Computed values

PBEsol+D3(BJ) predicts that SrCdS$_2$O$_8$ (R$\bar{3}$) (on the lattice of SrMgS2O8) has an average electron effective mass of 0.59 m_0.

DFT-r2SCAN predicts that Al$_2$GeSe (I$\bar{4}$2d) (-2.4% biaxial strain in the (001) plane) has an average electron effective mass of 0.33 m_0.